crystal & system & theory & remark & indium-115 quadrupolar coupling C_Q [MHz] \\
\hline
In-Ga-Zn oxide (amorphous, 1:4:1 metal atomic ratio) & In atom (bonded to 6 O; to 5 O without the defect; 2.82 Å from the defect) at interstitial H (charge -1; as a hydroxyl; nearest metals Ga at 2.4 Å, Zn at 2.4 Å, Ga at 2.5 Å, Ga at 2.5 Å and In at 2.8 Å) & LAK on r2SCAN geometries & such values missed their lab check, which had only other elements; a learned potential made the glass; metals trap two of the electrons, and in HSE06 such forms are almost never as stable as charge +1 & -132 \\